Computed values

| compound | symmetry | case | theory | remark | result |
|---|---|---|---|---|---|
| Nb5V | C2/m, no. 12 | (1 1 0) surface plane, film 12.2 angstroms in thickness | LDA | doubtful: it includes the strain energy of another functional's geometry | surface energy σ 2.82 J m⁻² |
| Ta3WO6 | R3, no. 146 | Zr dopant on a Ta site (ZrTa) (site 3 of 3), 1/12 substitution | PET-OMAD-S (machine-learned potential) | - | ΔE_sub -1.56 eV |
| Au8Ag | I4/mmm, no. 139 | (1 1 0) surface plane, film 6.1 angstroms in thickness | r2SCAN | - | work function Φ 5.04 eV |
| Y2RhSn | P21/m, no. 11 | - | TASK | - | D(E) averaged from about 0.2 eV below to about 0.2 eV above EF 0.374 states/eV per atom |
| NbW3Se4Te4 | Pm, no. 6 | neutral Nb-on-Te antisite defect (NbTe) (site 2 of 4), 24-atom supercell, referenced to the pure elements | PET-MAD-S 1.6 (machine-learned potential) | doubtful: it includes the strain energy of another functional's geometry | formation energy 2.47 eV |
| hexagonal CoS | - | (10-10) surface plane, film 14.3 angstroms in thickness | PBEsol | - | D(E) averaged from about 0.2 eV below to about 0.2 eV above EF 0.806 states/eV per atom |
| CaGaAl2 | - | slab model of the (001) surface, about 11 Å thick, orientation given in the ordered crystal's axes, with indium in place of the outermost aluminum | LDA | doubtful | D(E) averaged from about 0.2 eV below to about 0.2 eV above EF 0.460 states/eV per atom |
| Ni8BC3 | P422 | - | PBEsol | doubtful: the cell and its end members may not have kept one structure | E_mix (ref. Ni2B and Ni2C, both I4/mcm) 2.119 meV per atom |
| cubic Ca3PCl3 | - | - | PBEsol | - | polycrystalline longitudinal sound velocity 5.846 km s⁻¹; transverse acoustic velocity vT in polycrystalline form 3.463 km s⁻¹; elastic Debye temperature θD 388.3 K |
| SrCaPdNiAs4 | P1, no. 1 | - | MACE-MPA-0 (machine-learned potential) | - | formation energy from the elements -0.74 eV per atom |
| monoclinic Ba2BiTaO6 | - | Li dopant on a Bi site (LiBi), 1/4 substitution | PBEsol | - | ΔE_sub -0.03 eV |
| W7Co6 | R-3m, no. 166 | (10-11) surface plane, film 12.2 angstroms in thickness | PBEsol | - | D(E) averaged from about 0.2 eV below to about 0.2 eV above EF 1.045 states/eV per atom |
| ZrNi2Si2 | I4/mmm, no. 139 | In dopant on a Ni site (InNi), 1/10 substitution | r2SCAN | - | D(E) averaged from about 0.4 eV below to about 0.4 eV above EF 0.457 states/eV per atom |
| Ta5Pd | P4/mmm, no. 123 | (1 1 0) surface plane, film 4.6 angstroms in thickness | r2SCAN | - | D(E) averaged from about 0.2 eV below to about 0.2 eV above EF 1.173 states/eV per atom |
| LaC8 | P6/mmm | - | PBEsol | - | formation energy from the elements -0.11 eV per atom |
| NaSc2BiO6 | R3 | neutral O vacancy (4-fold site), 40-atom cell, from the pure elements | SevenNet-0 (machine-learned potential) | - | formation energy 1.57 eV |